Li2CoSO4F2 (P-1) / r2SCAN meta-GGA / net magnetic moment: 0.00 μB per atom
Cu2MgO4 (P2/m) / r2SCAN meta-GGA (remark: the magnetic order is undecided) / net magnetic moment: 0.00 μB per atom